DFT results

With PBE+U, we obtain for MnSbPO5 (C2/m) a calculated gap between filled and empty bands at the mesh's k-points, which can be wider than the band gap (0 if under 0.1 eV) of 2.79 eV.
Calculations on rhombohedral cadmium metastannate with GGA-PBE (remark: doubtful: it includes the strain energy of another functional's geometry) yield a formation energy of -1.4 eV per atom.
With GGA-PBEsol, we obtain for MnP-type chromium phosphide (-0.75% (001) biaxial strain) a longest distance from P to its first shell of neighbours of 2.529 Å and a strain normal to the (001) plane of 0.493 %.
With GGA-PBE, we obtain for La$_{2}$MnAlO$_{6}$ (P4/mmm) a largest spin moment on one atom of 3.174 μB.
With PBE+D3(BJ), we obtain for AgInCl4 (C2/m) (+0.75% biaxial strain in the (100) plane) a lowest optical phonon at the zone centre (negative if imaginary) of 32.41 cm⁻¹, a mean electronic relative permittivity of 3.594 and a long-wavelength refractive index (mean over directions) of 1.896.
Calculations on Ta$_{3}$Mn$_{8}$Al (P3m1) with GGA-PBE yield a formation energy of -0.2 eV per atom.
With GGA-PBE, we obtain for InGaAsSb (R3m) (+1% (0001) biaxial strain) a volume of 31 Å³ per atom.
With GGA-PBE, we obtain for RbSbRu$_{2}$O$_{6}$ (P4/mmm) a formation energy of -1.0 eV per atom.